| Compound | System | Theory | Remark | Y 3d5/2 core ionization energy (relative to the vacuum level of the surface with no adsorbate, calibrated using one experimental peak) [eV] |
|---|---|---|---|---|
| fluorinated bixbyite Y2O3(111), with 3.1 bridging F per nm² | surface Y atom (bonded to 5 O, and to Cl of the adsorbate; 1.4 Å below the adsorbate-free surface's top heavy atom) beside reacted MoO2Cl2 (split into ClMoO2 (on O and Y) and Cl (on Y)), coverage 0.52 per nm² | r2SCAN ΔSCF on r2SCAN+rVV10 geometries | its lab check passed, but had no case like this; its calibration, in a metal, may not carry over; other products may be lower; less sure for a transition metal in a compound | 161.38 |